First-principles data

| crystal | space group | case | theory | remark | result |
|---|---|---|---|---|---|
| Ti6CuAl5 | Cmmm | Hf substituting for Ti (next to 6 Al, 2 Cu and 4 Ti), 1 in 18 | HSE12 | - | electronic density of states near the Fermi level (within about 0.4 eV) 0.555 states/eV per atom |
| Ca2Pt2In | #15 | Ni(Pt) center, 8.33% Ni doping | DFT-r2SCAN | - | electronic density of states near the Fermi level (within about 0.4 eV) 0.372 states/eV per atom |
| V4CoRh5Pt2 | #12 | - | DFT-r2SCAN | - | electronic density of states near the Fermi level (within about 0.4 eV) 0.922 states/eV per atom; mixing energy relative to V2Rh3Pt and V2Co3Pt in the Cmmm structure 6.321 meV/atom |
| rock salt HgTe | #225 | - | WC | - | electronic density of states near the Fermi level (within about 0.4 eV) 0.552 states/eV per atom |
| AgCu4Zn8 | #12 | - | DFT-PBEsol | - | electronic density of states near the Fermi level (within about 0.4 eV) 0.204 states/eV per atom |
| TaRhCo2 | #123 | Ni(Rh) center, 12.5% Ni doping | DFT-PBEsol | - | electronic density of states near the Fermi level (within about 0.4 eV) 0.943 states/eV per atom |
| ordered Hf0.5Ti0.5Ni4 | #83 | - | optB88-vdW | - | electronic density of states near the Fermi level (within about 0.4 eV) 1.193 states/eV per atom |
| MgRhSb | #216 | Ca(Mg) center, 1 in every 8 substituted | DFT-HSE06 | - | electronic density of states near the Fermi level (within about 0.4 eV) 0.487 states/eV per atom |
| VMnIr2 | #123 | Rh(Ir) center, 1 in every 16 substituted | DFT-PBEsol | doubtful | electronic density of states near the Fermi level (within about 0.4 eV) 0.842 states/eV per atom; degree of spin polarisation around EF -25.24 %; net μ_spin per cell 12.35 μ_B; largest atomic spin magnetic moment 2.129 μ_B |
| Zr6CN5 | C2/m | As substituting for N (site 2 of 3), 20% As | DFT-r2SCAN | - | electronic density of states near the Fermi level (within about 0.4 eV) 0.278 states/eV per atom |
| Y2Pd3RhGe4 | #115 | - | TM | - | electronic density of states near the Fermi level (within about 0.4 eV) 0.498 states/eV per atom |
| Sc6Ir3RhCu2 | #8 | - | DFT-r2SCAN | - | electronic density of states near the Fermi level (within about 0.4 eV) 0.505 states/eV per atom; mixing energy relative to Sc3Ir2Cu and Sc3Rh2Cu in the Cmmm structure -3.367 meV/atom |
| TiTa2NbC3 | #160 | Ti(Ta)^{×} center (site 1 of 2), 28-site supercell | mBEEF | - | electronic density of states near the Fermi level (within about 0.4 eV) 0.501 states/eV per atom |
| ScMnCo2C | #10 | Ga(Co) center, 1 in every 12 substituted | DFT-PBEsol | - | electronic density of states near the Fermi level (within about 0.4 eV) 0.773 states/eV per atom; degree of spin polarisation around EF -36.14 %; net μ_spin per cell 8.753 μ_B; largest atomic spin magnetic moment 1.226 μ_B |
| L12 Pt3In | #221 | Mg(In) center, 1 in every 8 substituted | DFT-HSE06 | - | electronic density of states near the Fermi level (within about 0.4 eV) 0.577 states/eV per atom |
| SrPt3Al2 | P6/mmm | Si substituting for Al, 8.33% Si | DFT-r2SCAN | - | electronic density of states near the Fermi level (within about 0.4 eV) 0.280 states/eV per atom |
| Ni2Ge | #194 | Sc(Ge) center, 1 in every 12 substituted | DFT-PBEsol | - | electronic density of states near the Fermi level (within about 0.4 eV) 0.570 states/eV per atom |
| AuAg4In7 | #38 | V(In)^{×} center (6-fold site), 24-site supercell | r²SCAN+rVV10 | - | electronic density of states near the Fermi level (within about 0.4 eV) 0.359 states/eV per atom |
| ScGe2 | #63 | - | vdW-DF3-opt1 | doubtful | electronic density of states near the Fermi level (within about 0.4 eV) 0.414 states/eV per atom |
| Mg2RhAl4Ge2 | #12 | Zn(Al) center, 1 in every 16 substituted | DFT-r2SCAN | - | electronic density of states near the Fermi level (within about 0.4 eV) 0.167 states/eV per atom |
| Ca2Ni4CuGe3 | #115 | Ni(Ge)^{×} center (4-fold site), 30-site supercell | DFT-HSE06 | - | electronic density of states near the Fermi level (within about 0.4 eV) 0.436 states/eV per atom |
| Sc2Ti2BiSb | I4mm | - | DFT-PBEsol | - | electronic density of states near the Fermi level (within about 0.4 eV) 1.104 states/eV per atom |
| Hf4MnFe3 | #123 | V(Hf)^{×} center (next to 4 Fe and 4 Mn), 32-site supercell | MVS | - | electronic density of states near the Fermi level (within about 0.4 eV) 0.968 states/eV per atom; degree of spin polarisation around EF -39.96 %; net μ_spin per cell 21.13 μ_B; largest atomic spin magnetic moment 3.064 μ_B |
| Nb2GaC | #160 | V(C)^{×} center, 28-site supercell | DFT-PBEsol | - | electronic density of states near the Fermi level (within about 0.4 eV) 0.456 states/eV per atom |